First-principles data

RPBE on rescaled rev-vdW-DF2 geometries predicts that one Ti-for-Al substitution 2.9 Å deep in NiAl(100) with Al termination (remark: the same calculation in rev-vdW-DF2 missed its lab check on pure metals) has a segregation energy (from the like site 5.7 Å deep, negative if this site is favored) of -0.15 eV.
r²SCAN gives Ta on Zr's site at the coherent twin boundary through the cations on (111) in ZrN in Fm-3m (remark: not checked against measurements) a segregation energy (on the site nearest the fault plane, negative if bound) of -0.120 eV and a change in the fault energy per 1% of sites (estimated for a dilute random solution) of -3.9 mJ/m².
RPBE on rescaled r2SCAN geometries (VASP) gives Ga on Au's site at the coherent twin boundary on (111) in Au in Fm-3m (remark: not checked against measurements) a segregation energy (on the site nearest the fault plane, negative if bound) of -0.023 eV.
r2SCAN+rVV10 on rescaled rev-vdW-DF2 geometries predicts that Co/Si-terminated CoSi(100) with one Co atom 3.0 Å below the surface replaced by Ir (remark: the same calculation in rev-vdW-DF2 missed its lab check on pure metals; the slab may have a lower magnetic state) has a segregation energy (from the like site 4.3 Å deep, negative if this site is favored) of -0.12 eV.
HSE06 on r2SCAN geometries (VASP) gives tellurium occupying the silicon site at a triple Shockley fault with (5,3) stacking on the (0001) plane of C1 Si1 in P6_3mc (4H polytype, Zhdanov numbers counted towards the Si face, charge 0) (remark: not checked against measurements) a segregation energy (on the site nearest the fault plane, negative if bound, from the bulk's cubic site) of -0.276 eV and a segregation energy (on the lowest site near the fault, negative if bound, from the bulk's cubic site) of -0.357 eV.
BEEF-vdW on rescaled rev-vdW-DF2 geometries gives Ag in place of one Si atom in the top plane of the Mo/Si-terminated tetragonal MoSi2(110) surface (remark: the same calculation in rev-vdW-DF2 missed its lab check on pure metals; reference state: run without spin, though it may be magnetic) a segregation energy (from the like site 4.5 Å deep, negative if this site is favored) of -2.67 eV.